First-principles data

With HSE06 hybrid DFT, we obtain for the (11-20) surface of Zr2Mo2C3 [R3m] (7.9 Å film) an electronic density of states near the Fermi level (within about 0.2 eV) of 0.434 states/eV per atom. With optB88-vdW, we obtain for V substituting for Hf in HfCl2Br2 [P2/c] (1 in 6) a total spin moment per cell of 1 Bohr magnetons and a largest on-site spin moment of 1.027 Bohr magnetons. Calculations on a (001)-oriented surface of Ni8Ga2Sb [C2/m] (16.4-Å-thick slab) with r2SCAN meta-GGA yield an electronic density of states near the Fermi level (within about 0.2 eV) of 0.856 states/eV per atom. With HISS, we obtain for Ba2Mg2Sb3 [P-1] a theoretical largest gap near EF of 0.882 eV and a theoretical E_gap (HOMO-LUMO) of 0.882 eV. Calculations on a two-dimensional (2D) nanosheet of TiSnPt2Se8 [Cm] (layer number N = 1) with mBEEF yield a theoretical bandgap energy of 0.8 eV. With rVV10, we obtain for a two-dimensional (2D) nanosheet of ScBi2SbTe6 [Pm] (2 layers thick) a cleavage energy of 0.4 J m⁻². With r2SCAN+rVV10, we obtain for a (110)-oriented surface of Sr4Mg3Zn2 [C2/m] (17.0-Å-thick slab) an electronic density of states near the Fermi level (within about 0.2 eV) of 0.809 states/eV per atom. With mBEEF, we obtain for P at the N position in V3AsN [Cmcm] (on 1 of 6 sublattice sites) an electronic density of states near the Fermi level (within about 0.4 eV) of 0.808 states/eV per atom. Calculations on S at the P position (site 1 of 3) in Y2Co12P7 [P-6] (on 1 of 14 sublattice sites) with r2SCAN meta-GGA (remark: doubtful: the cells may differ in a second way, such as a distortion that only some of them made, so their differences needn't come from the stated change) yield a length of lattice vector a of 8.947 Å, a c of 3.583 Å and a ΔV/V (per-atom volumes) of -0.393 %. With BEEF-vdW, we obtain for a (111)-oriented surface of vacancy-ordered double perovskite rubidium hexachlorozirconate (5.8-Å-thick slab) a theoretical smallest direct gap of 3.852 eV. Calculations on Zr2Ga [I4/mcm] with r2SCAN meta-GGA yield a length of lattice vector a of 6.714 Å, a c of 5.418 Å, a density ρ of 6.857 g/cm3, a mean NN distance of 2.825 Å and a mean nearest-neighbour (NN) distance of gallium for a coordination number of 10 of 2.848 Å. In experiments on it, a = 6.712, c = 5.443 Å (CuAl2 type). With r2SCAN+SOC, we obtain for the (110) surface of TaMo [P4mm] (9.0 Å film) a workfunction of 4.6 eV.